First-principles data

Within scalar-relativistic r²SCAN, an isolated pair of neutral La and Pb atoms (lowest electronic state found, spin-unrestricted) is found to have a 2M_S at R = 1.1 Å of 1, a 2M_S at R = 1.2 Å of 1, a 2M_S at R = 1.3 Å of 1, a 2M_S at R = 1.4 Å of 1, a 2M_S at R = 1.5 Å of 1 and a 2M_S at R = 1.6 Å of 1.